the gas-phase ion-pair formation e⁻ + MoSF → MoF⁺ + S⁻ + e⁻ by CCSD(T)//ωB97X-D3(BJ) (remark: not checked against measurements; some of this molecule's thresholds have a large triples correction) → 0 K thermochemical threshold energy 10.65 eV
gas-phase ion-pair formation e⁻ + YCl2(NEtMe) → YCl2⁻ + NEtMe⁺ (rearranged) + e⁻ by r2SCAN-D4//ωB97X-D3(BJ) (remark: not checked against measurements) → 0 K thermochemical threshold energy 7.78 eV
gas-phase dissociative ionization e⁻ + CoCl2(py) → CoCl(py)⁺ + Cl + 2 e⁻, py: pyridine by B2GP-PLYP-D3(BJ)//ωB97X-D3(BJ) (remark: not checked against measurements) → 0 K thermochemical threshold energy 10.55 eV
gas-phase dissociative electron attachment e⁻ + La(OMe) → La + OCH3⁻ by CCSD(T)//ωB97X-D3(BJ) (remark: not checked against measurements; spin-contaminated; an atom's spin-orbit lowering may be too small) → 0 K thermochemical threshold energy 3.51 eV
the gas-phase dissociative electron attachment e⁻ + CF4 → CF3⁻ + F by ωB97M-V//ωB97X-D3(BJ) (remark: not checked against measurements) → 0 K thermochemical threshold energy 3.76 eV
electron-impact ion-pair formation from gas-phase SiH(CF<sub>3</sub>) yielding SiH⁺ and CF<sub>3</sub>⁻ by ωB97M-V//ωB97X-D3(BJ) (remark: not checked against measurements) → 0 K thermochemical threshold energy 9.03 eV
the gas-phase dissociative electron attachment e⁻ + MoFCl5 → MoCl5 + F⁻ by PBE0-D3(BJ)//ωB97X-D3(BJ) (remark: not checked against measurements) → 0 K thermochemical threshold energy -0.51 eV
dissociative electron capture by gaseous SnClBr<sub>3</sub> to give SnBr<sub>3</sub> + Cl⁻ by B2GP-PLYP-D3(BJ)//ωB97X-D3(BJ) (remark: not checked against measurements) → 0 K thermochemical threshold energy -0.10 eV
gas-phase dissociative ionization e⁻ + Me2C=CH2 → CH3C(CH2)2⁺ + H + 2 e⁻, parent molecule: isobutene by r2SCAN-D4//ωB97X-D3(BJ) → 0 K thermochemical threshold energy 11.55 eV
gas-phase ion-pair formation e⁻ + ZnCl(dmp) → ZnCl⁻ + dmp⁺ (rearranged) + e⁻, dmp: 3-dimethylaminopropyl by PBE0-D3(BJ)//ωB97X-D3(BJ) (remark: not checked against measurements) → 0 K thermochemical threshold energy 6.42 eV
dissociative (e,2e) reaction of gas-phase BeS yielding Be⁺ and atomic S by CCSD(T)//ωB97X-D3(BJ) (remark: not checked against measurements) → 0 K thermochemical threshold energy 12.47 eV
e + GaOCl → Cl + GaO+ + 2e (dissociative ionization, gas phase) by CCSD(T)//ωB97X-D3(BJ) (remark: not checked against measurements) → 0 K thermochemical threshold energy 13.77 eV